Computed values

A nitrogen-on-oxygen substitution neighboring a carbon-on-silicon substitution in α-quartz SiO2 in P3_221 (charge 0, C1 symmetry, local vibrational mode: the 2nd highest of 4, mainly a stretch of O-C, in a phonon gap) was studied in PBEsol at r2SCAN's lattice (remark: its lab check passed, but had no case like this), where its harmonic wavenumber equals 960 cm-1. Within RPBE at r2SCAN's lattice, the chlorine interstitial neighboring a selenium substitutional in diamond cubic Si (charge +1, Cs symmetry, local vibrational mode: the only one, mainly a stretch of Si-Cl) is found to have a harmonic wavenumber (64-site cell, one k-point) of 539 cm-1. The band of the bend of OH bonded to two Hf (the 3rd highest in wavenumber of 5 such; one mode per cell) at the reacting site after the step (O)2HfCl2* + H2O → (O)2HfCl(OH)* + HCl (earlier: HfCl4 binds at O-H and loses Cl as HCl, then the grafted group loses Cl as HCl to another O-H) on hydroxylated m-HfO2(-111) (2.3 terminal OH and 2.3 μ-OH per nm²) (1.3 nm² per periodic cell) was studied in GGA-PBEsol (remark: such values missed their lab check in r2SCAN+rVV10; the product may have lower forms), where its harmonic wavenumber equals 875 cm-1. Within r2SCAN+rVV10, a gain peak (mostly the symmetric Si-H stretch of SiH2 bonded to I and N) in the infrared difference spectrum (after less before, reacting groups only, field normal to the surface, 20 cm-1 line width) of the step N-H* + SiH2I2 → N-SiH2I* + HI on β-Si3N4(0001) surface terminated with 6.0 NH2 and 6.0 NH per nm² (1.5 nm² per periodic cell) (remark: such values missed their lab check in r2SCAN+rVV10; the product may have lower forms) is found to have a harmonic wavenumber of 2222 cm-1. The oxygen interstitial neighboring a silicon-on-carbon antisite defect in 4H-SiC (4H polytype, charge +2, C1 symmetry, local vibrational mode: the 4th highest of 5, mostly of atoms other than the defect's O and Si, in a phonon gap) was studied in r²SCAN (remark: its lab check passed, but had no case like this), where its harmonic wavenumber equals 686 cm-1, its harmonic wavenumber (³⁰Si in place of ²⁸Si at the defect's Si) equals 685 cm-1 and its harmonic wavenumber (¹³C in place of ¹²C at a C 2.04 Å from the defect's Si) equals 670 cm-1.